r2SCAN+rVV10 predicts that Ba5Bi2S2 (barium bismuth sulfide) in Cmc21, no. 36 has a density of 5.29 g cm⁻³, a formation energy ΔE_cp relative to the most competing phases of 73 meV per atom and a crystal binding energy relative to isolated atoms of 4.16 eV per atom.

r2SCAN+rVV10 predicts that Cu2HgSnTe2S2 in C2, no. 5 has a density of 6.33 g cm⁻³, a formation energy ΔE_cp relative to the most competing phases of 53 meV per atom and a crystal binding energy relative to isolated atoms of 3.21 eV per atom.

r2SCAN meta-GGA predicts that MoIn15Al16Sb32 (molybdenum indium aluminum antimonide) in P-42m, no. 111 has a density of 4.98 g cm⁻³, a formation energy ΔE_cp relative to the most competing phases of 49 meV per atom and a crystal binding energy relative to isolated atoms of 3.03 eV per atom.

r2SCAN meta-GGA gives the Na-Sr-Ag compound NaSrAg in Cmcm, no. 63 a density of 3.51 g cm⁻³, a formation energy ΔE_cp relative to the most competing phases of 22 meV per atom, a crystal binding energy relative to isolated atoms of 2.08 eV per atom and a density of states at the Fermi level of 0.50 per eV per atom.

r2SCAN meta-GGA gives zirconium(IV) nitride in Pnma, no. 62 a density of 6.62 g cm⁻³, a formation energy ΔE_cp relative to the most competing phases of 70 meV per atom and a crystal binding energy relative to isolated atoms of 6.90 eV per atom. In experiments on Zr3N4 (cubic (c-Zr3N4), I-43d), the density is 7.15 g/cm³.

r2SCAN meta-GGA gives Ta8Pt2C7 in R-3m a density of 15.41 g cm⁻³, a formation energy ΔE_cp relative to the most competing phases of 60 meV per atom, a crystal binding energy relative to isolated atoms of 8.20 eV per atom and a density of states at the Fermi level of 0.36 per eV per atom.

r2SCANh predicts that Ag16Cd8Ge7SeS32 in P1, no. 1 (spin polarization neglected) has a density of 4.75 g cm⁻³.

r2SCANh gives Mg8Nb7O24(HCO3) in Pm, no. 6 a density of 3.74 g cm⁻³ and a formation energy ΔE_cp relative to the most competing phases of 133 meV per atom.

r2SCAN meta-GGA predicts that Hf3Si2N6 in R-3m has a density of 9.04 g cm⁻³, a formation energy ΔE_cp relative to the most competing phases of 169 meV per atom, a crystal binding energy relative to isolated atoms of 6.67 eV per atom and a density of states at the Fermi level of 0.17 per eV per atom.

r2SCAN meta-GGA gives YB3O6 in P1 a density of 3.15 g cm⁻³, a formation energy ΔE_cp relative to the most competing phases of 35 meV per atom and a crystal binding energy relative to isolated atoms of 6.91 eV per atom.

r2SCAN+rVV10 predicts that Cs2MgIr8Al5Ge2 in I4/mmm, no. 139 has a density of 10.86 g cm⁻³, a crystal binding energy relative to isolated atoms of 5.74 eV per atom and a density of states at the Fermi level of 0.359 per eV per atom.

r2SCAN+rVV10 predicts that the Rb-Ni-In compound RbNi6In4 in P-3m1, no. 164 has a density of 7.47 g cm⁻³, a formation energy ΔE_cp relative to the most competing phases of 43 meV per atom, a crystal binding energy relative to isolated atoms of 3.83 eV per atom and a density of states at the Fermi level of 0.46 per eV per atom.